Calculated properties

At the r2SCAN+rVV10 level, Rh(111) slab, initially bare, with O surface coverage of 5.4 atoms per square nanometre (simulation cell with a 0.75 nm² cross-section parallel to the surface) (remark: r2SCAN+rVV10's magnetism here may be an artefact; this method missed its lab check on level shifts) shows a φ of 5.96 eV and a shift in work function (ΔΦ) caused by the surface modification of 0.72 eV.
According to PBEsol on rescaled r2SCAN geometries, a freestanding 1.19-nm-thick (111)-oriented thin film of silver (Fm$\bar{3}$m) (5 layers of atoms, upper face decorated with ordered hydrogen adatoms at an areal density of 6.9 nm⁻²) (remark: this method missed its lab check on elements' work functions) has a WF (avg. of top and bottom faces) of 4.64 eV.